At the r²SCAN level, a Zn atom (bonded to 4 O; to 5 O without the defect; 3.57 Å from the defect) at an O vacancy with one H 2.6 Å away (charge -1; as H on metal; the missing O was bonded to 2 In and 1 Zn; the metals nearest to the vacant site are Zn at 1.7 Å, In at 1.7 Å, In at 1.9 Å, In at 3.2 Å and Zn at 3.7 Å) in amorphous InZnO_x (In/Zn = 1/2) (remark: not checked against measurements; a learned potential made the glass; metals trap two of the electrons, and in HSE06 such forms are almost never as stable as charge +1; without the cell's charged background, about 0.2 eV higher per unit of positive charge; with the core hole its sign may differ) shows an initial-state zinc 1s core-electron binding energy minus its mean value in the film without defects of -0.07 eV and an initial-state contribution to the Zn 1s binding energy shift, referenced to the same atom with no defect present of 0.03 eV.